| Crystal | Space group | System | Functional | Remark | CBM effective mass [m_e] | experiment |
|---|---|---|---|---|---|---|
| C3H12AlN | R3m | on the lattice of C3H12GaN | r²SCAN+D3(BJ) | - | 1.63 | - |
| Mg₂Pb₃S₃Se₂ | R3̄m, #166 | - | r²SCAN+SOC | - | 0.33 | - |
| ZnAs₂Te | R3m, #160 | under biaxial strain of +1% in the (0001) plane, other dimensions fixed | rev-vdW-DF2 | doubtful | 0.21 | - |
| rhombohedral Lu₆MoO₁₂ | - | uniaxial [0001] strain of -2% | DFT-PBEsol | doubtful | 3.81 | - |
| YBiO4 | I41/amd | - | DFT-r2SCAN | - | 0.29 | - |
| PbCdSTe | R3m, #160 | - | OFR2 | doubtful: the gap is so narrow that the bands may be inverted | 0.18 | - |
| K₂LiMoO₃F₃ | R3, #146 | - | DFT-r2SCAN | - | 3.24 | - |
| KAg2PCl6 | R3 | - | vdW-DF2 | - | 0.85 | - |
| Mg₂AlBiO₆ | R3, #146 | - | r²SCAN+rVV10 | - | 0.43 | - |
| S (sulphur) | P1̄, #2 | at 0.5 gigapascals | r²SCAN+D3(BJ) | doubtful | 1.05 | - |
| Sn₂ZnCdTe₄ | P3m1, #156 | under biaxial strain of +2% in the (0001) plane, other dimensions fixed | rev-vdW-DF2 | doubtful: the gap is so narrow that the bands may be inverted | 0.31 | - |
| tetragonal scheelite BiVO4 | I41/a | -0.8% biaxial strain in the (001) plane | DFT-PBEsol | - | 1.02 | - |
| Cs₃TlF₄ | R3m, #160 | - | EV93 | - | 0.68 | - |
| C₁₈H₈N₄O₂ | C2/m, #12 | at 2 gigapascals | DFT-r2SCAN | doubtful | 1.28 | - |
| WSe₂ (tungsten(IV) selenide) | P6̄m2, #187 | at 2 gigapascals | HSE06+D3 | - | 0.49 | - |
| KLiZnTe₂ | I4̄m2, #119 | - | DFT-HSE06 | - | 0.19 | - |
| Ge4Sn2STe5 | P3m1 | - | DFT-PBEsol | doubtful: the gap is so narrow that the bands may be inverted | 0.18 | - |
| Cd₃Be₅Se₄Te₄ | R3m, #160 | - | DFT-PBEsol | doubtful: the gap is so narrow that the bands may be inverted | 0.13 | - |
| NaLi₂Ba₃SbBi₂ | Ima2, #46 | - | DFT-r2SCAN | - | 0.31 | - |
| GeBi₂Te₄ | R3̄m, #166 | (101̄0) biaxial strain, ε = +1% | rVV10 | - | 0.13 | - |
| Hf2ZrSiS8 | P-42m | - | DFT-r2SCAN | - | 0.42 | - |
| Ba₃MgFe₂O₉ | P3̄m1, #164 | - | DFT-r2SCAN | - | 0.62 | - |
| C₂H₆Zn | P2₁/c, #14 | - | PBEsol+D3(BJ) | - | 1.05 | - |
| LiAuCl2 | R-3m | - | DFT-HSE06 | - | 0.58 | - |
| WO₃ (tungstic oxide) | P4̄2₁m, #113 | uniaxial [001] strain of -0.8% | optB88-vdW | doubtful | 0.36 | unstrained WO3 (P21/c): electron mass 0.9 m_e (298 K, approximate value) |
| PbTeO₃ (lead(II) tellurite) | P2₁/c, #14 | - | DFT-PBEsol | - | 0.69 | - |
| MgGa₂S₄ (magnesium gallium sulfide) | R3m, #160 | - | MS1 | - | 0.14 | - |
| CdZrN2 | I41/amd | on the lattice of MgZrN2 | DFT-PBEsol | doubtful: the gap is so narrow that the bands may be inverted | 0.52 | - |
| MgNi₂Cl₆ | C2/m, #12 | - | rVV10 | - | 2.01 | - |
| Cs2HfBr5I | I4mm | +2% biaxial strain in the (110) plane, other dimensions held | DFT-r2SCAN | doubtful | 1.65 | - |
| Ga₂SeTe₂ | Imm2, #44 | - | DFT-PBEsol | doubtful | 0.27 | - |
| Bi₂SnGeSb₂Te₈ | Pm, #6 | - | vdW-DF2 | - | 0.11 | - |